Simulation summary

compound & symmetry & system & theory & work function φ [eV] \\
\hline
TaRu$_{6}$Ga$_{5}$ & Cmmm & (010) slab, 19.2 Å film & rMS-RPBEl & 4.51 \\